* (101) surface of α-cristobalite SiO2 with 4.9 Q³ silanols/nm², band of the Ru-C stretch of CH bonded to two C and Ru (one mode per cell) at the reacting site after the step O-H* + RuCp2 → O-Ru(C5H5)* + CpH, slab model with a cell area of 1.6 nm²: rev-vdW-DF2 (remark: the product may have lower forms) average length of the bonds undergoing the stretching vibration 2.093 Å
* non-crystalline SiBCN with 8 atom % H (represented by Si28B24N54C8H10), one Ne atom, most stable site in a single supercell, center 3.16 Å from the nearest unperturbed host atom, shortest guest–host distance d(Ne–H) = 3.17 Å, static: r2SCAN+rVV10 (remark: the glass is a bond-switching model) largest harmonic wavenumber of the guest species with the host immobilized 70 cm^-1, 2nd highest guest harmonic frequency in the frozen-host approximation 50 cm^-1, 3rd highest guest harmonic frequency in the frozen-host approximation 50 cm^-1
* extra H atom at an interstitial site in an amorphous HfO2 stack between TaN(001) electrodes, O-enriched by 4.8 per nm², 9.6 Å from the outer electrode plane, interface 1, amorphous HfO2 region, 8.0×10¹³ per cm²: DFT-HSE06 (remark: one site in one model) charge state at the electrode Fermi level -1 e, number of electrons transferred from the defect to the electrode (Bader) -0.44, nearest-neighbor distance of the H atom, to Hf 1.95 Å, Bader charge of the H atom -0.56 e
* cluster of 2 Au atoms on Ru(0001) precovered with 0.25 ML of O at hcp sites in a (2×2) pattern, minimum-energy piled-up or vertical arrangement: r2SCAN+rVV10 (remark: the slab's magnetism may be an artefact) shortest Au-Au distance in the cluster 2.49 Å, nearest-neighbor distance to a surface Ru atom 2.68 Å, total Bader charge of the cluster -0.30 e, net spin magnetisation of the cluster by Hirshfeld partitioning 0.0 μ_B, adhesion energy relative to the free cluster frozen in its supported geometry (positive = bound) 2.84 eV
* zirconium dioxide (ZrO2) (space group Pca21), phosphorus replacing oxygen, 4a site, nearest neighbours 3 Zr + 1 O, d_avg = 2.23 Å: DFT-HSE06 (remark: a further charge may be stable; not checked against measurements) most positive stable charge 5 e, minimum stable charge state -1 e
* tetragonal (P42/nmc) Hf0.5Zr0.5O2 with Ga on 12.5% of the cation sites and Nb on 12.5% of the cation sites, stress-free, one quasi-random Hf12Zr12Ga4Nb4O64 cell: DFT (LDA) (remark: the same calculation in r2SCAN+rVV10 missed its lab check; the tetragonal cell is distorted, and is tetragonal only on average) mean static relative permittivity at constant strain 42.5, ε_min^S (static, smallest principal value) 19.1, intermediate principal value of the clamped static dielectric tensor 39.9, maximum principal value of the clamped static dielectric tensor (constant strain) 68.5
* low-density a-InGaZnO4 (ρ = 5.53 g/cm³), Zn atom (bonded to 5 O; 2.86 Å from the defect) at interstitial H (charge +1; as a hydroxyl; nearest metals Ga at 2.4 Å, Ga at 2.6 Å, Zn at 2.6 Å, Zn at 2.9 Å and Ga at 3.0 Å): LAK on r2SCAN geometries (remark: such values missed their lab check; a learned potential made the glass) ⁶⁷Zn NQCC (C_Q) -10.6 MHz
* otherwise H-passivated Si(001)-(2×1) surface, band of the C-H stretch of CH bonded to C and Si (2 modes per cell) at the reacting site after the step C2H2(g) → C2H2* (at the two atoms of one dimer (bare Si and bare Si)), slab model with a cell area of 2.4 nm²: DFT-PBEsol (remark: not checked against measurements; the product may have lower forms; rough, from few k-points) IIR per cell (in-plane, x + y) 0.6 km/mol
* HfO2/SiO2 (Al-doped) on Si(001), O atom (bonded to 2 Si at 1.63 to 1.65 Å with an angle of 147°; 1.6 Å from the defect's centre; 0.1 Å into the Si from the Si/SiO2 interface at the channel's upper face) at a Si dangling bond (backed by two Si and one O) (charge 0; spin moment 1 μB; 0.6 Å into the Si from the Si/SiO2 interface at the channel's upper face) in a stack: PBEsol ΔSCF on HSE06 geometries (remark: atoms' shifts narrowly missed their lab check; one small model of the interface) initial-state O 1s binding energy shift relative to the same atom in the defect-free structure 0.10 eV, ΔEB^final(O 1s), screening term only, vs. the same atom without the defect -0.18 eV
* the gas-phase dissociation AlCl(PH3)⁺ → Al(PH3)⁺ + Cl: ωB97M-V//ωB97X-D3(BJ) (remark: not checked against measurements) ΔE_diss(0 K) 2.58 eV
* perovskite CaTiO3 with 1 Ga for Ti and 1 F for O in 8 formula units, lowest arrangement found, stress-free, space group P1, pseudocubic axes a ≤ b ≤ c: DFT-PBEsol (remark: the same calculation in r2SCAN+rVV10 missed its lab check; functionals disagree on how polar it is; the cell is polar, so this may be a frozen ferroelectric's response) soft-mode frequency along the a axis 90 cm^-1, wavenumber of the soft transverse optical phonon polarised along b 85 cm^-1, c-axis soft-mode frequency 101 cm^-1, soft-mode share of the a-axis lattice permittivity 0.21, b-axis soft-mode contribution normalized to the b-axis ionic dielectric constant 0.22, Δε_soft/ε_ion along c 0.40
* electron-induced heterolytic cleavage of gas-phase CoO into the Co cation and the O anion: CCSD(T)//ωB97X-D3(BJ) (remark: not checked against measurements; some of this molecule's thresholds have a large triples correction) thermodynamic threshold energy at 0 K 10.50 eV
* Al(111) at a terrace loading of 3.6 F/nm², etch step *AlF + *F → AlF2(g) (the Al is an adatom, and takes F from the terrace), in-plane supercell area: 1.10 nm2: RPBE//r2SCAN+rVV10 (remark: not checked against measurements; a lower path may exist; the saddle may be that of another motion) kinetic barrier 0.04 eV, reverse barrier height referenced to the adsorbed products 0.62 eV
* NH2NH* → NH2N* + H* on Ir(211): optB88-vdW//rev-vdW-DF2 (remark: the same calculation in rev-vdW-DF2 missed its lab check) activation energy from the adsorbed reactant 1.22 eV
* reaction MoCp(CO)2(NO)* → Mo(CO)2(NO)* + (Cp)* on Mo(110) precovered with 11.4 H per nm², periodic surface cell of 1.75 square nanometres: harmonic transition-state theory on optB88-vdW//rev-vdW-DF2 (remark: the same calculation in rev-vdW-DF2 missed its lab check on clean surfaces' barriers; an adsorbed state may be short-lived; DFT didn't follow the whole path; may be too fast, as any rise to the separated fragments isn't counted) log10 of the forward rate coefficient in s⁻¹ at 200 °C -31.3, log10 of the forward rate coefficient in s⁻¹ at 300 °C -23.5, log10 of the forward rate coefficient in s⁻¹ at 400 °C -17.9
* Cu(111) (clean surface), reaction Hf(OtBu)4 → Hf(OtBu)3* + OtBu* (Hf(OtBu)4 = tetrakis(tert-butoxo)hafnium), 1.48 nm² periodic slab model: optB88-vdW//r2SCAN+rVV10 (remark: r2SCAN+rVV10 missed its lab check on barriers; crowded by its periodic images) ΔE‡ (from the adsorbed state) 0.53 eV, apparent activation energy relative to the separated reactants -0.76 eV